| Formula | Symmetry | Case | Theory | Remark | Result |
|---|---|---|---|---|---|
| orthorhombic Ca₂ZnO₃ | Cmc2₁, #36 | (110) facet, 11.2 Å film | EV93 | doubtful: the cells may differ in a second way, such as a distortion that only some of them made, so their differences needn't come from the stated change | ionization energy 3.24 eV |
| Li2SiTeSe2 | Cmc21 | - | AK13 | - | hole mass (harmonic mean over directions) 0.754 m_e |